First-principles data

1. Te in Pm-3m, (001) facet, 9.6 Å thick film: DFT-PBE avg. NN distance rNN 3.048 Å, film thickness measured between the outermost atomic centers 6.095 Å, shortest interatomic distance 3.048 Å
2. ordered In0.5Ga0.5Bi in R-3m, (11-20) facet, 4.3 Å thick film: DFT-PBE avg. NN distance rNN 2.857 Å, film thickness measured between the outermost atomic centers 2.869 Å, shortest interatomic distance 2.823 Å
3. Al4GeO8 in C2/m, (001) facet, 22.7 Å thick film: DFT-PBEsol avg. NN distance rNN 1.794 Å, film thickness measured between the outermost atomic centers 21.91 Å, shortest interatomic distance 1.718 Å
4. 1T-Se2Ti, 2D form, layer count 3: PBE+D3(BJ) avg. NN distance rNN 2.542 Å, thickness t measured between outermost atomic centres 14.97 Å, average layer spacing d_avg 5.919 Å
5. AlCSiTa in R3m, (11-20) facet, 4.6 Å thick film: DFT-PBE avg. NN distance rNN 2.179 Å, film thickness measured between the outermost atomic centers 3.195 Å, shortest interatomic distance 2.028 Å
6. Ga, (0001) film, about 12 Å thick, with Al for the outermost Ga: DFT-PBEsol avg. NN distance rNN 2.623 Å, thickness t measured between outermost atomic centres 10.43 Å, substituent–host NN distance in the slab 2.688 Å
7. FeTi2S2Se2 in C2/m, (001) surface, 10.5 Å film: DFT-PBEsol (remark: doubtful) avg. NN distance rNN 2.339 Å, film thickness measured between the outermost atomic centers 9.981 Å, shortest interatomic distance 2.280 Å
8. B2 LaZn, (110) facet, 10.6 Å thick film: DFT-PBE avg. NN distance rNN 3.164 Å, film thickness measured between the outermost atomic centers 8.023 Å, shortest interatomic distance 3.123 Å
9. CdO3Sn, film with its surfaces parallel to the (0001) planes, ca. 15 Å thick, in the ordered crystal's own setting, outermost Cd sites occupied by Sr: DFT (LDA) avg. NN distance rNN 2.084 Å, thickness t measured between outermost atomic centres 13.88 Å, substituent–host NN distance in the slab 2.278 Å
10. ordered In0.5Al0.5P in Cm, (010) facet, 10.0 Å thick film: DFT-PBEsol avg. NN distance rNN 2.394 Å, film thickness measured between the outermost atomic centers 8.608 Å, shortest interatomic distance 2.313 Å
11. Ni2RuSi6 in Immm, (001) facet, 11.7 Å thick film: DFT-PBE avg. NN distance rNN 2.371 Å, film thickness measured between the outermost atomic centers 9.985 Å, shortest interatomic distance 2.327 Å
12. Ge4ScV in F222, (110) facet, 6.6 Å thick film: DFT-PBE avg. NN distance rNN 2.564 Å, film thickness measured between the outermost atomic centers 6.161 Å, shortest interatomic distance 2.495 Å